When O incorporated interstitially at a (011) twin boundary (TB) in MnP-type NiSi (1.51 solute atoms per nm²) is calculated with DFT (PBEsol) (remark: not checked against measurements), the segregation energy from the same sort of site in bulk NiSi (negative if bound) (most stable site) is -0.46 eV.